* BaPbHf2O6 in P4/mmm, biaxially strained by -3% in the (001) plane, cell otherwise fixed: PBE0@PBE calculated Eg 5.59 eV
* Cd2Hg2S3Se in P3m1: rev-vdW-DF2 mean atomic volume 27.3 Å3/atom
* SnO2 in I4/m, uniaxial strain ∥ [001]: +1.6%, transverse dimensions constant: DFT-PBE energy relative to the unstrained structure 2.919 meV per atom, uniaxial stress (tension positive) 3.988 GPa
* NbW2Mo3 in C2/m, -1.6% (001) biaxial strain: DFT-PBEsol D(E) averaged from about 0.2 eV below to about 0.2 eV above EF 0.469 states/eV per atom
* Al4As3Sb in R3m, +2.4% biaxial strain in the (10-10) plane: DFT-PBE directional harmonic mean hole mass ⟨1/mh*⟩⁻¹ 0.241 mₑ
* Ti2Si3C3Sn2 in P3m1: rev-vdW-DF2 calculated Eg 0.00 eV
* CdMnSeTe in I-4m2, on the lattice of CdZnSeTe: DFT-PBE average distance from each atom to its closest neighbor 2.625 Å, average of the 4 shortest interatomic distances from the Mn site 2.624 Å
* ZrNi3C4 in P63/m: DFT-PBE mean atomic volume 9.3 Å3/atom